Simulation summary

GaAl₂BP₄ (Cm, #8); r2SCAN; computed minimum direct energy gap 0.945 eV
TiNbSi₂ (Pmmm, #47); r2SCAN; volume per atom 15 A^3/atom
ZrTaW₂Si₈ (C222, #21); PBEsol; volume per atom 14 A^3/atom
Co2Ni3Cu2 (R3m), -2% biaxial strain in the (0001) plane; EAM (force field); volume per atom 11 A^3/atom
ordered HfGe₀.₅Si₀.₅O₄ (I4̄m2, #119); PBE; computed minimum direct energy gap 4.712 eV
ordered Sc₀.₅In₀.₂₅Al₀.₂₅N (R3̄m, #166), +2% axial strain in the [0001] direction; PBEsol (remark: without LO-TO splitting); highest-frequency Γ mode without LO–TO splitting 664 cm-1
ordered Na₀.₅Li₀.₅TaO₃ (R3, #146); AM05; hole eff. mass (directional harmonic avg.) 2.646 m0
Pd4In5Ga3 (P-43m); r2SCAN (remark: doubtful); near-Fermi-level density of states (DOS, window half-width ≈ 0.4 eV) 0.320 states/eV per atom
La₂MnHfO₆ (P4/mmm, #123), under 1.5 GPa; PBEsol; ΔV/V_0 -0.873 %
AgCu₃As₄S₄ (Pm, #6); PET-OMat-S (machine-learned potential); lowest optical phonon frequency at Γ (imaginary shown as negative) 31.61 cm-1
CuPt-ordered GaP₀.₅As₀.₅, +0.5% axial strain in the [112̄0] direction; MACE-MPA-0+D3(BJ) (machine-learned potential); E_strained − E_unstrained 0.181 meV/atom; uniaxial stress σ (positive in tension) 0.536 GPa
InBAsP (Pmn2₁, #31), -2.4% equibiaxial strain in (001), other strain components zero; HSE06@PBE; computed minimum direct energy gap 0.828 eV
ordered Hf₀.₂₅Zr₀.₂₅Ti₀.₅N (Cmmm, #65), +1.5% biaxial strain parallel to (001); r2SCAN; volume per atom 11 A^3/atom
HfPtSe4 (P2/m), -3.6% biaxial strain in the (100) plane; PBE+D3(BJ); a 6.083 Å; length of lattice vector b 3.608 Å; cell length c 5.888 Å; ρ 8.870 g/cm³; mean nearest-neighbor separation 2.568 Å; shortest Pt–neighbor distance in the first coordination shell 2.534 Å
BiSbSTe2 (R3m); r2SCAN+D3(BJ); average electron effective mass 0.52 m0
RuCrCN (P6₃mc, #186), under 7.5 GPa; PBEsol; near-Fermi-level density of states (DOS, window half-width ≈ 0.2 eV) 0.650 states/eV per atom
PtSn₂ (Fm3̄m, #225), keeping the PtGa₂ lattice; PBEsol; compression modulus 346 GPa
SrInSn (P6₃/mmc, #194); r2SCAN; lowest optical phonon frequency at Γ (imaginary shown as negative) 33.41 cm-1
Bi₃SbSe₆, atomically thin sheet; LAK (remark: doubtful); IP 5.9 eV
NiCu (Pm3̄m, #221); PBE (remark: doubtful: it includes the strain energy of another functional's geometry); heat of formation 0.1 eV/atom
La2MnFeO6 (Fm-3m); LDA (remark: doubtful: it includes the strain energy of another functional's geometry); heat of formation -2.8 eV/atom
In₄AlN₂As₃ (R3m, #160); PBE; computed VBM–CBM gap 0.0 eV
V₅MnO₉F₃ (Amm2, #38); r2SCAN; total magnetic moment per atom 0.6 μ_B/atom
InNbO₄ (Imm2, #44); SevenNet-0+D3(BJ) (machine-learned potential); heat of formation -2.1 eV/atom